Calculated properties

* reaction Ru(cymene)(chd)* → Ru(cyclo[C(CH(CH3)2)CHCHC(CH2)CHCH])(chd)* + H* on Ru(0001) precovered with 3.8 NH per nm², 1.59 nm² cell, chd: 1,3-cyclohexadiene, cymene: p-cymene: harmonic transition-state theory on RPBE//rev-vdW-DF2 (remark: may be too fast, as any rise to the separated fragments isn't counted; the reactant is unbound in this method, so this means little) log10 of the forward rate constant in s⁻¹ at 200 °C -5.2, log10 of the forward rate constant in s⁻¹ at 300 °C -2.1, log10 of the forward rate constant in s⁻¹ at 400 °C 0.1
* the reaction Mo(cyclo[C(CHCH3)CHCHCHCHCH])* → Mo* + cyclo[C(CHCH3)CHCHCHCHCH]* on Mo(111): harmonic transition-state theory on RPBE//rev-vdW-DF2 (remark: a much lower path may exist; an earlier saddle may be higher; no saddle, and the path may rise further) log10 of the forward rate constant in s⁻¹ at 200 °C -4.1, log10 of the forward rate constant in s⁻¹ at 300 °C -1.2, log10 of the forward rate constant in s⁻¹ at 400 °C 0.9, log10 of the reverse reaction rate per site in s⁻¹ at unit coverages and 300 °C 4.6
* dissociation of adsorbed CCHCH<sub>2</sub>CCCH<sub>2</sub>CH<sub>2</sub>CHO into adsorbed CCHCH<sub>2</sub>CCCH<sub>2</sub>CH<sub>2</sub>CO and H on Ir(211): harmonic transition-state theory on r2SCAN+rVV10//rev-vdW-DF2 (remark: the same calculation in rev-vdW-DF2 missed its lab check on barriers) log10 of the forward rate constant in s⁻¹ at 200 °C 10.5, log10 of the forward rate constant in s⁻¹ at 300 °C 11.0, log10 of the forward rate constant in s⁻¹ at 400 °C 11.4, log10 of the reverse reaction rate per site in s⁻¹ at unit coverages and 300 °C 3.8
* reaction Rh(acac)(CO)2* → Rh(acac)(CO)* + CO* on Rh(111) precovered with 5.7 NH per nm², 1.57 nm² cell, acac: acetylacetonate: harmonic transition-state theory on RPBE//rev-vdW-DF2 (remark: may be too fast, as any rise to the separated fragments isn't counted) log10 of the forward rate constant in s⁻¹ at 200 °C 9.8, log10 of the forward rate constant in s⁻¹ at 300 °C 10.4, log10 of the forward rate constant in s⁻¹ at 400 °C 10.8, log10(reaction probability per collision from the gas) at 300 °C, site blocking by the layer ignored -7.2